compound & system & theory & remark & shortest distance from the molecule's H to the surface's Al [Å] & height of the precursor's Ru above the undisturbed layer's top heavy atom [Å] & net Bader charge of the adsorbed molecule [e] \\
\hline
amorphous Al2O3 with 7.2 OH/nm² & bis(ethylcyclopentadienyl)ruthenium adsorbed on a full inhibitor layer of (dimethylamino)trimethylsilane (bound by SiMe3(NMe2) + H* → SiC3H9* + C2H7N; 2.7 per nm²), less one molecule per cell,, 1.11 nm² supercell & r2SCAN+rVV10 & one patch of a glass that a learned potential made; the slab has a lower form & 2.68 & 0.0 & 0.01 \\